amorphous HfO<sub>2</sub> with 6.7 OH/nm², reaction O-H* + HfCp(OMe)3 → O-Hf(C5H5)(OMe)2* + MeOH (HfCp(OMe)3 = (cyclopentadienyl)trimethoxohafnium) at a full inhibitor layer of (dimethylamino)trimethylsilane (bound by SiMe3(NMe2) + H* → SiC3H9* + C2H7N; 2.5 per nm²), less one molecule per cell,, supercell area 1.19 nm², p<sub>gas</sub> = 10 Pa by transition-state theory on optB88-vdW//r2SCAN+rVV10 (remark: not checked against measurements; one patch of a glass that a learned potential made; with estimated vibrations) => Arrhenius activation energy for reaction from the adsorbed state (250 °C) 0.85 eV, log10 of the first-order rate constant for reaction of the adsorbed species, in s⁻¹, at 250 °C 4.9, log10 of the reaction probability per impingement at T = 250 °C -4.0
bare TiN(100), reaction [C2H6N]* + WCl5 → Cl* + [C2H6N]WCl4* at a full inhibitor layer of bis(dimethylamino)dimethylsilane (bound by SiMe2(NMe2)2 → SiC4H12N* + C2H6N*; 1.1 per nm²), 1.78 nm² cell by optB88-vdW//r2SCAN+rVV10 (remark: not checked against measurements; other bonds change too) => reaction energy to the fully separated products, referenced to the separated reactants -1.32 eV